Simulation summary

[DFT-r2SCAN] (112̄0) Ru₄Rh₃Ni surface [P6̄m2], d_slab = 5.4 Å: γ_surf = 3.02 J/m²
[DFT-HSE06] Ta₅Ti₃C₈ [C222], substitutional W impurity at the Ti site (site 2 of 2), 1 of 6 replaced: substitution energy = 2.65 eV
[PET-OMat-S (machine-learned potential)] (110) Ti₄VPd₃ surface [P4/mmm], d_slab = 8.1 Å: γ_surf = 1.67 J/m²
[r2SCAN-L] Pb₄Sn₃S₅Se₂ [Cm], neutral Pb antisite on the Sn site (site 1 of 3), 42 atoms/cell (remark: doubtful: the cells may differ in a second way, such as a distortion that only some of them made, so their differences needn't come from the stated change): calculated widest DOS gap near the Fermi level E_F = 0.257 eV, calculated energy of the lowest unoccupied state relative to the highest occupied state = 0.257 eV